RPBE predicts that ordered Hf0.2Ti0.8N (space group Immm, No. 71) (at 4 GPa) has a D(E) averaged from about 0.2 eV below to about 0.2 eV above EF of 0.406 states/eV per atom. GW (G0W0 from PBE) gives cesium rubidium hafnium fluoride (CsRbHfF6) (space group P3m1, No. 156) (uniaxial strain ε = +3% along [11-20]) a calculated minimum direct band gap of 10.24 eV.